DFT results

| compound | case | theory | remark | result |
|---|---|---|---|---|
| amorphous In-Ga-Zn oxide (In:Ga:Zn = 2:1:3) | O atom (bonded to 3 In; 3.31 Å from the defect) at an O vacancy (charge +2; the missing O was bonded to 2 In and 2 Zn; nearest metals In at 2.4 Å, In at 2.4 Å, Zn at 2.6 Å, Zn at 3.4 Å and Zn at 3.5 Å) | r2SCAN meta-GGA | such values missed their lab check; a learned potential made the glass | quadrupole coupling C_Q of ¹⁷O 6.04 MHz; field-gradient asymmetry η 0.80 |
| amorphous In-Ga-Zn oxide (In:Ga:Zn = 2:3:1) | O atom (neighbours Ga at 1.92 Å (which has 4 O), Ga at 1.95 Å (5 O), In at 2.19 Å (6 O), Zn at 2.39 Å (4 O); 2.42 Å from the defect) at interstitial H (charge -1; as H on metal; nearest metals Zn at 1.7 Å, Ga at 2.0 Å, In at 2.2 Å, In at 2.3 Å and Zn at 2.9 Å) | r2SCAN meta-GGA | such values missed their lab check; a learned potential made the glass; usually not the lowest form at this charge | quadrupole coupling C_Q of ¹⁷O 4.57 MHz; field-gradient asymmetry η 0.64 |
| amorphous oxide of In and Ga in the atomic ratio 1:2 | O atom (bonded to 2 In and 1 Ga at 1.91 to 2.16 Å), quenched, defect-free, sample ID 5 | LAK on r2SCAN geometries | such values missed their lab check; a learned potential made the glass | quadrupole coupling C_Q of ¹⁷O 5.55 MHz |
| amorphous oxide of Ga and Zn in the atomic ratio 1:1 | O atom (bonded to 2 Ga and 1 Zn at 1.82 to 1.94 Å) (the higher in coupling of 2 such), quenched, defect-free, sample ID 7 | LAK on r2SCAN geometries | such values missed their lab check; a learned potential made the glass | quadrupole coupling C_Q of ¹⁷O 5.41 MHz |
| amorphous In-Zn oxide (In:Zn = 5:1) | O atom (bonded to 4 In; 2.91 Å from the defect) at an O vacancy holding two H (charge +2; as one H on metal and a hydroxyl; the missing O was bonded to 3 In; nearest metals In at 2.0 Å, In at 2.3 Å, In at 2.7 Å, Zn at 2.8 Å and In at 3.5 Å) | r2SCAN meta-GGA | such values missed their lab check; a learned potential made the glass | quadrupole coupling C_Q of ¹⁷O 3.12 MHz; field-gradient asymmetry η 0.85 |
| amorphous In-Zn oxide (In:Zn = 1:2) | O atom (bonded to 2 In and 1 Zn at 1.93 to 2.10 Å), defect-free, quenched sample 4 | LAK on r2SCAN geometries | such values missed their lab check; a learned potential made the glass | quadrupole coupling C_Q of ¹⁷O 2.87 MHz |
| amorphous In-Ga-Zn oxide (In:Ga:Zn = 1:3:2) | O atom (bonded to 1 In, 1 Ga and 1 Zn; 2.96 Å from the defect) at an O vacancy (charge +2; the missing O was bonded to 2 Ga and 1 Zn; nearest metals Ga at 1.9 Å, Zn at 2.6 Å, Ga at 2.6 Å, Ga at 3.3 Å and Zn at 3.4 Å) | r2SCAN meta-GGA | such values missed their lab check; a learned potential made the glass | quadrupole coupling C_Q of ¹⁷O 4.76 MHz; field-gradient asymmetry η 0.64 |
| amorphous In-Zn oxide (In:Zn = 2:1) | O atom (bonded to 2 In and 2 Zn; 3.99 Å from the defect) at interstitial H (charge -1; as a hydroxyl; nearest metals Zn at 2.4 Å, Zn at 2.6 Å, In at 2.7 Å, In at 2.8 Å and In at 2.8 Å) | r2SCAN meta-GGA | such values missed their lab check; a learned potential made the glass; it may ionize in a larger cell; metals trap two of the electrons, and in HSE06 such forms are almost never as stable as charge +1; the sign means little, as η is near 1 | quadrupole coupling C_Q of ¹⁷O -2.21 MHz; field-gradient asymmetry η 0.99 |
| amorphous oxide of In and Ga in the atomic ratio 1:5 | O atom (bonded to 3 Ga; 3.56 Å from the defect) at interstitial H (charge -1; as H on metal; nearest metals Ga at 1.7 Å, Ga at 1.8 Å, Ga at 2.7 Å, Ga at 3.2 Å and Ga at 3.2 Å) | LAK on r2SCAN geometries | such values missed their lab check; a learned potential made the glass; usually not the lowest form at this charge | quadrupole coupling C_Q of ¹⁷O 5.32 MHz |
| amorphous oxide with a metal composition of In:Ga:Zn = 1:2:1 | O atom (bonded to 1 In, 1 Ga and 1 Zn; 3.66 Å from the defect) at interstitial H (charge -1; as a hydroxyl; nearest metals Ga at 2.4 Å, Zn at 2.6 Å, In at 3.0 Å, Ga at 3.1 Å and Ga at 3.5 Å) | LAK on r2SCAN geometries | such values missed their lab check; a learned potential made the glass; it may ionize in a larger cell; metals trap two of the electrons, and in HSE06 such forms are almost never as stable as charge +1 | quadrupole coupling C_Q of ¹⁷O 4.38 MHz |
| amorphous Ga-Zn oxide (Ga:Zn = 5:1) | O atom (bonded to 3 Ga and 1 Zn; 3.34 Å from the defect) at an O vacancy holding one H (charge +1; as H on metal; the missing O was bonded to 3 Ga; nearest metals Ga at 1.8 Å, Ga at 1.8 Å, Ga at 2.0 Å, Zn at 2.9 Å and Ga at 3.0 Å) | LAK on r2SCAN geometries | such values missed their lab check; a learned potential made the glass | quadrupole coupling C_Q of ¹⁷O 2.45 MHz |
| amorphous oxide of Ga and Zn in the atomic ratio 1:2 | O atom (bonded to 1 Ga and 3 Zn at 1.81 to 2.21 Å), quenched, defect-free, sample ID 4 | r2SCAN with semicore states | such values missed their lab check; a learned potential made the glass | quadrupole coupling C_Q of ¹⁷O -3.37 MHz |
| amorphous oxide with a metal composition of In:Ga:Zn = 4:2:3 | O atom (bonded to 2 In and 2 Zn; 3.68 Å from the defect) at an O vacancy (charge +2; the missing O was bonded to 1 In, 1 Ga and 1 Zn; nearest metals In at 2.3 Å, Zn at 2.7 Å, Zn at 2.7 Å, Ga at 3.2 Å and Ga at 3.4 Å) | r2SCAN meta-GGA | such values missed their lab check; a learned potential made the glass; includes a lasting rearrangement of the glass; the sign means little, as η is near 1 | quadrupole coupling C_Q of ¹⁷O 1.65 MHz; field-gradient asymmetry η 0.90 |
| amorphous InGaZnO4 quenched at 270 K/ps | O atom (bonded to 3 In and 1 Ga; 3.01 Å from the defect) at an O vacancy with one H 3.6 Å away (charge -1; as H on metal; the missing O was bonded to 2 In and 1 Ga; the metals nearest to the vacant site are Zn at 1.5 Å, In at 1.9 Å, Zn at 2.1 Å, Zn at 2.6 Å and Ga at 3.0 Å) | HSE06 on r2SCAN geometries | such values missed their lab check; a learned potential made the glass; metals trap two of the electrons, and in HSE06 such forms are almost never as stable as charge +1; includes a lasting rearrangement of the glass | quadrupole coupling C_Q of ¹⁷O 2.15 MHz |
| amorphous In-Ga-Zn oxide (In:Ga:Zn = 5:1:3) | O atom (bonded to 1 In, 2 Ga and 1 Zn; to 1 In and 2 Ga without the defect; 3.63 Å from the defect) at an O vacancy holding one H (charge -1; as H on metal; the missing O was bonded to 2 In and 2 Zn; nearest metals In at 1.6 Å, In at 2.0 Å, Zn at 2.1 Å, Zn at 3.2 Å and Zn at 3.5 Å) | LAK on r2SCAN geometries | such values missed their lab check; a learned potential made the glass; metals trap two of the electrons, and in HSE06 such forms are almost never as stable as charge +1; the sign means little, as η is near 1 | quadrupole coupling C_Q of ¹⁷O -3.38 MHz |
| amorphous In-Ga-Zn oxide (In:Ga:Zn = 3:1:1) | O atom (bonded to 2 In and 2 Ga; 3.80 Å from the defect) at interstitial H (charge -1; as H on metal; nearest metals Zn at 1.7 Å, In at 1.8 Å, Zn at 2.8 Å, Ga at 3.1 Å and In at 3.2 Å) | LAK on r2SCAN geometries | such values missed their lab check; a learned potential made the glass; usually not the lowest form at this charge | quadrupole coupling C_Q of ¹⁷O 4.25 MHz |
| amorphous In-Ga-Zn oxide (In:Ga:Zn = 1:4:1) | O atom (bonded to 1 In, 1 Ga and 1 Zn; 3.82 Å from the defect) at interstitial H (charge +1; as a hydroxyl; nearest metals Ga at 2.4 Å, In at 2.7 Å, Ga at 3.0 Å, Zn at 3.1 Å and Ga at 3.4 Å) | HSE06 on r2SCAN geometries | such values missed their lab check; a learned potential made the glass | quadrupole coupling C_Q of ¹⁷O 4.73 MHz |
| amorphous oxide of In and Ga in the atomic ratio 2:1 | O atom (bonded to 3 In and 1 Ga at 1.87 to 2.43 Å), quenched, defect-free, sample ID 3 | LAK on r2SCAN geometries | such values missed their lab check; a learned potential made the glass | quadrupole coupling C_Q of ¹⁷O 3.39 MHz |
| amorphous oxide with a metal composition of In:Ga:Zn = 3:1:2 | O atom (bonded to 1 In, 1 Ga and 1 Zn; to 2 In, 1 Ga and 1 Zn without the defect; 3.42 Å from the defect) at interstitial H (charge -1; as H on metal; nearest metals Zn at 1.6 Å, Zn at 1.8 Å, Zn at 3.0 Å, Zn at 3.6 Å and Ga at 3.7 Å) | LAK on r2SCAN geometries | such values missed their lab check; a learned potential made the glass; usually not the lowest form at this charge; includes a lasting rearrangement of the glass | quadrupole coupling C_Q of ¹⁷O 3.12 MHz |
| amorphous In-Ga-Zn oxide (In:Ga:Zn = 2:1:2) | O atom (bonded to 1 In, 1 Ga and 1 Zn; to 1 In, 1 Ga and 2 Zn without the defect; 2.70 Å from the defect) at an O vacancy (charge 0; the missing O was bonded to 1 In, 1 Ga and 1 Zn; nearest metals Ga at 1.7 Å, Zn at 1.8 Å, Zn at 2.6 Å, In at 2.9 Å and Ga at 3.7 Å) | HSE06 on r2SCAN geometries | such values missed their lab check; a learned potential made the glass; the sign means little, as η is near 1 | quadrupole coupling C_Q of ¹⁷O 4.91 MHz |
| amorphous oxide of In and Zn in the atomic ratio 1:5 | O atom (bonded to 1 In and 3 Zn; 2.94 Å from the defect) at an O vacancy (charge +2; the missing O was bonded to 1 In and 3 Zn; nearest metals Zn at 1.7 Å, Zn at 1.9 Å, Zn at 2.5 Å, In at 2.7 Å and Zn at 3.3 Å) | HSE06 on r2SCAN geometries | such values missed their lab check; a learned potential made the glass; includes a lasting rearrangement of the glass | quadrupole coupling C_Q of ¹⁷O 2.63 MHz |
| amorphous oxide of In and Ga in the atomic ratio 3:1 | O atom (bonded to 3 In and 1 Ga; 2.91 Å from the defect) at an O vacancy holding two H (charge 0; as two H on metals; the missing O was bonded to 3 In and 1 Ga; nearest metals Ga at 2.1 Å, In at 2.2 Å, In at 2.2 Å, In at 2.3 Å and In at 3.6 Å) | r2SCAN meta-GGA | such values missed their lab check; a learned potential made the glass | quadrupole coupling C_Q of ¹⁷O 1.44 MHz; field-gradient asymmetry η 0.33 |
| amorphous oxide with a metal composition of In:Ga:Zn = 5:1:6 | O atom (bonded to 1 In and 3 Zn at 1.98 to 2.11 Å), quenched, defect-free, sample ID 6 | LAK on r2SCAN geometries | such values missed their lab check; a learned potential made the glass | quadrupole coupling C_Q of ¹⁷O -2.95 MHz |
| amorphous oxide of Ga and Zn in the atomic ratio 2:1 | O atom (bonded to 3 Ga; 3.34 Å from the defect) at interstitial H (charge -1; as H on metal; nearest metals Ga at 1.6 Å, Zn at 2.5 Å, Zn at 3.0 Å, Zn at 3.1 Å and Zn at 3.2 Å) | r2SCAN meta-GGA | such values missed their lab check; a learned potential made the glass; usually not the lowest form at this charge | quadrupole coupling C_Q of ¹⁷O 5.78 MHz; field-gradient asymmetry η 0.23 |